DFT results

Cd3Se2Te (space group Cmc21), uniaxial strain ∥ [100]: -2.4%
functional: PET-OMAD-S+D3(BJ) (machine-learned potential)
volume: 28.8 Å³ per atom

cubic Rb3Bi (space group Fm-3m), +0.8% uniaxial strain along [110]
functional: DFT (r2SCAN)
volume: 45.8 Å³ per atom

NiAl3 (space group R-3m), -1.5% biaxial strain in the (0001) plane
functional: DFT (PBEsol)
remark: doubtful
energy relative to the unstrained cell: 3.940 meV/atom

Mn3Ni3SbP2 (space group P-6)
functional: DFT (r2SCAN)
density of states within about 0.2 eV of the Fermi level: 0.561 states/eV per atom
spin polarisation near the Fermi level: -15.26 %
largest spin moment on one atom: 3.373 μB

ordered Ga4Sn0.5Ge0.5O8 (space group P-1), -3% isotropic strain within the (010) plane
functional: HSE06@PBE
calculated smallest direct gap: 4.241 eV

TiNbN2 (space group P4/mmm), uniaxial strain ∥ [100]: -2%
functional: rVV10
volume: 10.4 Å³ per atom

PdCo3 (space group Pm-3m)
functional: DFT (PBEsol)
magnetic moment: 1.40 μB per atom

ordered Ba0.5Ca0.5HfO3 (space group P4/mmm)
functional: DFT (PBE)
electron effective mass: 0.48 electron masses

ZrTiS4 (space group P21/m)
functional: DFT (PBEsol)
calculated smallest direct gap: 0.420 eV

spinel zinc indate (space group Fd-3m), uniaxial strain ∥ [111]: +1%
functional: DFT-LDA
calculated smallest direct gap: 1.062 eV

ordered Si0.5Ge0.4Sn0.1 (space group R3m)
functional: DFT (PBEsol)
calculated band gap: 0.00 eV

Ti3WSi8 (space group Amm2)
functional: DFT (PBEsol)
formation energy: -0.37 eV per atom

FeMg2TaO6 (space group Fm-3m)
functional: DFT (PBE)
magnetic moment: 0.10 μB per atom

WSi3O8 (space group C2)
functional: DFT (PBE)
calculated band gap: 1.28 eV

Ta4VN5 (space group P-6m2)
functional: MACE-MPA-0 (machine-learned potential)
volume: 10.5 Å³ per atom

InGa2Al3N6 (space group P3m1)
functional: DFT (r2SCAN)
remark: without LO-TO splitting
highest zone-center phonon: 838 cm⁻¹

ordered Mg0.5Cd0.5S (space group R-3m)
functional: HSE06@PBE
calculated band gap: 2.33 eV

ordered Hf0.5Zr0.5Se2 (space group I-4m2)
functional: DFT (PBEsol)
lattice constant a: 5.271 Å
lattice constant c: 10.92 Å
density: 6.409 g/cm³
mean distance to the nearest neighbour: 2.631 Å
shortest distance from Zr to its first shell of neighbours: 2.638 Å
longest distance from Zr to its first shell of neighbours: 2.657 Å

Ge2ZrSiO6 (space group Pmm2)
functional: DFT (r2SCAN)
electron effective mass: 0.38 electron masses

ordered Hf0.5Zr0.5MoO4 (space group Pmmm)
functional: PET-OMat-S (machine-learned potential)
lowest optical phonon at the zone centre (negative if imaginary): 102.2 cm⁻¹

GaAlBP3 (space group P3m1)
functional: DFT (PBEsol)
electron effective mass: 0.40 electron masses

ordered Mg0.25Zn0.75O (space group P3m1), at p = 12 GPa
functional: DFT (PBEsol)
change in volume: -7.103 %

YH2F (space group P4/mmm), at p = 6 GPa
functional: DFT (PBEsol)
volume: 17.3 Å³ per atom

Co2OS (space group P-4m2), no spin
functional: PBE+D2
remark: doubtful: it includes the strain energy of another functional's geometry
energy relative to the ferromagnetic start: 13.68 meV per Co atom

CaFe2S4 (space group I41/amd), at p = 9 GPa
functional: DFT (PBE)
change in volume: -15.54 %

Ru2IrNi (space group P-6m2)
functional: r²SCAN+rVV10
volume: 13.0 Å³ per atom

PtNi5 (space group P2/m)
functional: LDA (VWN)
density of states within about 0.2 eV of the Fermi level: 1.773 states/eV per atom
spin polarisation near the Fermi level: -72.95 %
largest spin moment on one atom: 0.718 μB

YLuO3 (space group P3m1)
functional: hybrid DFT (HSE06)
calculated smallest direct gap: 6.098 eV

SbGaAlP3 (space group Imm2)
functional: MACE-MPA-0 (machine-learned potential)
formation energy: -0.20 eV per atom

CoSbO4 (space group I-4m2)
functional: r²SCAN+rVV10
remark: doubtful
largest spin moment on one atom: 1.654 μB

Cd2BVO6 (space group R3)
functional: GW (G0W0 from PBE)
calculated smallest direct gap: 4.255 eV

BAlAsBi (space group R3m)
functional: HSE06@PBE
calculated smallest direct gap: 0.892 eV